Within HSE06 hybrid DFT, tetragonal ordered PbS<sub>0.6</sub>Se<sub>0.4</sub> (I4/mmm, tetragonal) is found to have a heat of formation of -0.58 eV per atom.